- gas-phase reaction Mo(NtBu)2Et2 → Mo(NtBu)2Et + Et: a collision-limit estimate on r2SCAN-D4//PBE0-D3(BJ) (remark: not checked against measurements) upper-limit estimate of log10(k∞ / s⁻¹) at T = 200 °C -7.1, upper-limit estimate of log10(k∞ / s⁻¹) at T = 300 °C -2.3, upper-limit estimate of log10(k∞ / s⁻¹) at T = 400 °C 1.0
- amorphous Al2O3 with 7.2 OH per nm², MoF6 adsorbed on a full inhibitor layer of butylphosphonic acid (bound by BuPO3H2 + OH* → PC4H10O3* + H2O; 5.4 per nm²), less one molecule per cell,, 1.11 nm² cell: r2SCAN+rVV10 (remark: not checked against measurements; includes a rearrangement of the surface; one patch of a glass that a learned potential made; the reference layer relaxed to a lower form; the slab has a lower form) energy change on adsorption of the intact molecule (negative if bound) -0.97 eV
- Pt₂Si(211) surface [I4/mmm], outer planes as cut: Si/Pt/Pt/Si at depths of 0.0/0.4/1.3/1.7 Å, axes: 4.0 × 4.0 × 6.0 Å: r2SCAN+rVV10//rev-vdW-DF2 (remark: not checked against measurements) E_vac − EF 4.70 eV; vs lab value: Pt2Si (I4/mmm): work function 5.6 eV
- monoclinic (P21/c) HfO₂ with Zr on 25% of cation sites, the dopants filling adjacent cation planes in turn, normal to the polar phase's b axis, Hf₂₄Zr₈O₆₄ supercell, zero stress: r2SCAN+rVV10 Bader charge of Zr (average) 2.68 e, Bader charge of Hf (average) 2.72 e, Bader charge of O (average) -1.36 e
- reaction in which aqueous F⁻ cleaves the Si-Cl bond of SiH₃-Cl, 3 extra explicit H2O, [etchant] = 1 M, associative pathway: ωB97M-V/SMD//B3LYP-D4 (remark: this method missed its lab check; the change with temperature is unreliable; rough, as its top isn't a saddle) Gibbs free energy of activation ΔG‡ at 80 °C for the greatest climb from the reactants or any previously reached minimum 37.6 kJ mol⁻¹, log10 of the Eyring rate constant per bond (s⁻¹) at 80 °C and 1 M etchant 7.3
- reaction MoCp2* → Mo(cyclo[CCHCHCHCH])(Cp)* + H* on Mo(111): optB88-vdW//rev-vdW-DF2 (remark: the same calculation in rev-vdW-DF2 missed its lab check) forward barrier Ea,fwd, referenced to the adsorbed reactant 0.68 eV
- reduced-density amorphous InGaZnO₄ (ρ = 5.53 g cm⁻³), Zn atom (bonded to 4 O; 3.50 Å from the defect) at an O vacancy (charge +2; the missing O was bonded to 3 Ga and 1 Zn; nearest metals Ga at 2.1 Å, Zn at 2.3 Å, Ga at 2.4 Å, Ga at 2.4 Å and Ga at 3.1 Å): DFT (r2SCAN) (remark: such values missed their lab check; a learned potential made the glass) electric quadrupole interaction constant C_Q(⁶⁷Zn) 20.2 MHz, EFG asymmetry parameter η 0.58
- gaseous WI5, name: tungsten pentaiodide: binary-encounter-Bethe (BEB) theory on Hartree-Fock orbitals with an ωB97M-V threshold (remark: not checked against measurements; its ionization threshold is unsure; Hartree-Fock's electronic state may differ from DFT's) peak electron-impact total ionization cross section (TICS) 29.6 Å², electron energy at the ionization cross section maximum 55 eV
- gas-phase dissociative ionization e⁻ + As(SiMe3)Cl2 → AsCl2 + SiMe3⁺ + 2 e⁻: PBE0-D3(BJ)//ωB97X-D3(BJ) (remark: not checked against measurements) 0 K thermochemical threshold energy 8.93 eV
- Ge, titanium at a substitutional site, lowest-energy configuration for each charge state: hybrid DFT (HSE06) (0/1−) charge transition level above the VBM 0.36 eV, pressure coefficient of ε(0/-1) − EV 16 meV/GPa, d(EC − ET)/dp, 0/-1 level 35 meV/GPa; vs lab value: Ge (Fd-3m): defect level above the valence band 0.028 eV (for Ti, single acceptor, 0/-, substitutional, corrected for Poole-Frenkel effect, DLTS)
- Ga₂O₃ in the amorphous phase, H on metal at an O vacancy holding two H (charge 0): DFT (r2SCAN) (remark: such values missed their lab check, which had only other elements; a learned potential made the glass) mean abs(C_Q) for ²H over 8 sites 0.078 MHz, smallest absolute ²H quadrupole coupling constant C_Q among 8 sites 0.050 MHz, largest absolute ²H quadrupole coupling constant C_Q among 8 sites 0.106 MHz, 1σ spread in the magnitude of C_Q(²H) across 8 sites 0.018 MHz
- gas-phase reaction [LiEt]2 → 2 LiEt: CCSD(T)//PBE0-D3(BJ) ΔH_298K of dissociation 193.2 kJ mol⁻¹